First-principles data

When a Si vacancy near the interface of SiO2 on 4H-SiC(11-20) (site coordinated to 4 C in the 4H-SiC layer, at a distance of 6.8 Å from interface 2) is calculated with HSE06 (remark: one site in one model; this method missed its lab check), the thermodynamic transition level ε(-2/-3) relative to the valence band maximum of amorphous SiO₂ is 4.88 eV and the energy from the -2/-3 transition level up to the amorphous SiO₂ CBM is 2.59 eV.